Calculations on trigonal F2 O6 Sb2 Ti1 (P-3m1, trigonal) with GW (G₀W₀@r2SCAN) yield a calculated band gap of 3.63 eV. Calculations on rhombohedral Mg1 Pb2 S5 Sn2 (R3m, rhombohedral) with BEEF-vdW (remark: doubtful: so small a gap may close between the k-points) yield a calculated band gap of 0.03 eV. With HSE06 hybrid DFT, we obtain for tetragonal Cd1 Mg1 Te2 (P-4m2, tetragonal) a calculated band gap of 2.34 eV. Calculations on monoclinic Ag1 Cu2 Fr1 S2 (C2/c, monoclinic) (P-1 configuration) with LC-ωPBE yield a calculated band gap of 7.27 eV. With HSE06 hybrid DFT, we obtain for triclinic Cd2 Mg1 O5 Zn2 (P1, triclinic) (-1% isotropic strain within the (001) plane) a calculated band gap of 1.95 eV. Calculations on Ru3Cu2 (R-3m) with HSE06 hybrid DFT yield a calculated band gap of 0.00 eV. Calculations on orthorhombic In1 Sb1 (Cmcm, orthorhombic) (+0.5% isotropic strain within the (010) plane) with DFT (PBEsol) yield a calculated band gap of 0.00 eV. Experiment gives unstrained In1 Sb1 (zincblende, F-43m) a band gap of 0.17 eV (300 K). With HSE06 hybrid DFT, we obtain for rhombohedral As4 Ga3 In4 Sb3 (R3m, rhombohedral) a calculated band gap of 0.41 eV. Calculations on orthorhombic Al1 As1 O4 (C222_1, orthorhombic) (-2% isotropic strain within the (001) plane) with HSE06 hybrid DFT yield a calculated band gap of 6.23 eV. Calculations on Y8Fe2InGa5 (I4/mmm) with r2SCAN meta-GGA yield a calculated band gap of 0.00 eV. Calculations on Ca2AuZn2 (Immm) with HSE06 hybrid DFT yield a calculated band gap of 0.00 eV. With r2SCAN meta-GGA, we obtain for tetragonal Mg2 S1 Se1 (P4/mmm, tetragonal) a calculated band gap of 2.82 eV.